Crystal  Symmetry  System  Theory  Remark  Result
(110) cesium silicofluoride surface  Fm-3m  6.3-Å-thick slab  PBEsol  -  E_surf 0.15 J/m²
CaY₂Te₃Se  Pm  -  revPBE  doubtful: it includes the strain energy of another functional's geometry  ΔHf -1.57 eV atom⁻¹
GaAl₅P₅As  Cm  -  PBEsol  -  ΔHf -0.52 eV atom⁻¹
cubic Ag2O  Pn-3m  (111) surface, 8.1 Å film  HSE06  -  ionization energy 5.75 eV
(001) baddeleyite-type hafnium(IV) oxide surface  -  7.9-Å-thick slab  PET-OMat-S+D3(BJ) (machine-learned potential)  doubtful: the cells may differ in a second way, such as a distortion that only some of them made, so their differences needn't come from the stated change  E_surf 1.68 J/m²
LaGa2  Imma  (001) surface, 4.2 Å film  r²SCAN+D3(BJ)  -  WF 2.88 eV
InMnPCl  R3m  two-dimensional structure, layer number N = 1  rev-vdW-DF2  -  energy of cleavage 0.39 J/m²
MgSnO2  Pm  neutral Mg vacancy (site 2 of 3), 24-atom cell, from the pure elements  PBEsol+D3(BJ)  doubtful: it includes the strain energy of another functional's geometry  ΔEf 5.00 eV